crystal & space group & system & method & result \\
\hline
orthorhombic InMn$_5$Ti$_3$ & Imm2 & - & r²SCAN & density of states within about 0.4 eV of the Fermi level 0.808 states/eV per atom \\
SrTiVO5 & C2/c & - & r²SCAN & density of states within about 0.4 eV of the Fermi level 0.215 states/eV per atom; spin polarisation near the Fermi level 88.46 %; largest spin moment on one atom 0.703 μB \\
orthorhombic COZr$_4$ & Pnc2 & neutral vacancy on the C sublattice (V$_\text{C}$), 24-atom host supercell & HSE & density of states within about 0.4 eV of the Fermi level 0.477 states/eV per atom \\
tetragonal MnNi$_4$Si$_6$ & I$\bar{4}$2m & - & GGA-PBEsol & density of states within about 0.4 eV of the Fermi level 0.406 states/eV per atom; spin polarisation near the Fermi level -18.00 %; largest spin moment on one atom 3.369 μB \\
cubic AlHfMn$_4$ & F$\bar{4}$3m & Zn dopant on a Mn site (Zn$_\text{Mn}$), sublattice concentration 1/16 & TM & density of states within about 0.4 eV of the Fermi level 1.286 states/eV per atom; spin polarisation near the Fermi level -6.24 %; net spin moment of the cell 29.94 μB; largest spin moment on one atom 2.620 μB \\
Mg6InGa5 & C2/m & neutral Ga interstitial, 24-atom cell & r²SCAN & density of states within about 0.4 eV of the Fermi level 0.334 states/eV per atom \\
Ta5VC3 & P3m1 & neutral V-on-Ta antisite (site 3 of 5), 36-atom cell & HSE & density of states within about 0.4 eV of the Fermi level 0.253 states/eV per atom \\
hexagonal Pt$_2$Sn$_3$ & P6$_3$/mmc & Ag dopant on a Sn site (Ag$_\text{Sn}$) (10-fold site), x_Ag = 16.7% & HISS & density of states within about 0.4 eV of the Fermi level 0.256 states/eV per atom \\
trigonal F$_6$Fr$_2$Nb & P$\bar{3}$m1 & - & r²SCAN & density of states within about 0.4 eV of the Fermi level 0.922 states/eV per atom \\
Ag6Cu3AlIn2 & C2/m & - & r²SCAN & density of states within about 0.4 eV of the Fermi level 0.289 states/eV per atom; energy of mixing from Ag2CuAl and Ag2CuIn in the P4/mmm structure 4.709 meV/atom \\
tetragonal Ga$_6$HfMo & P4/mmm & - & HSE & density of states within about 0.4 eV of the Fermi level 0.271 states/eV per atom \\
tetragonal N$_4$Nb$_2$TaTi & P4mm & neutral Nb-on-Ti antisite defect (Nb$_\text{Ti}$), 32-atom host supercell & r2SCAN+SOC & density of states within about 0.4 eV of the Fermi level 0.419 states/eV per atom \\